1. Ga3AlN4 in I-42m, no. 121, uniaxially strained by -4.5% along [001], zero transverse strain: CHGNet 0.3.0 (machine-learned potential) energy relative to the unstrained cell 18.14 meV/atom, uniaxial stress, positive in tension -11.08 GPa
2. Cs2NaLiMn2Te4 in C222: HSE (remark: not the ground state) net moment 1.0 μB/atom